crystal; case; functional; remark; reaction energy of the ligand's uptake [eV]
adsorbate-free m-HfO2(-111); reaction Hf(SCH3)3* + CH3SH(g) → Hf(SCH3)4* + H* (on O) at a top Hf atom (originally bonded to 6 O), simulation cell with a 1.31 nm² cross-section parallel to the surface; ωB97M-V//r²SCAN+rVV10; "not checked against measurements; a state may be metastable; the last uptake includes an O atom's return to its site"; -0.81
fluorinated α-Al2O3 (0001) surface with an F coverage of 15.3 nm⁻²; reaction Al* + F* + Al(CH3)3(g) → Al(CH3)* + AlF(CH3)2(g) at a top Al atom (originally bonded to 3 O and 3 F), simulation cell with a 1.37 nm² cross-section parallel to the surface; rev-vdW-DF2//r²SCAN+rVV10; not checked against measurements; 0.76
AlF3 (amorphous); reaction AlI2* + F* + HI(g) → AlI3* + HF(g) at a top Al atom (originally bonded to 5 F), simulation cell with a 1.39 nm² cross-section parallel to the surface; HSE06-D3(BJ)//r²SCAN+rVV10; "not checked against measurements; a state may be metastable; one site of one small amorphous model"; 1.16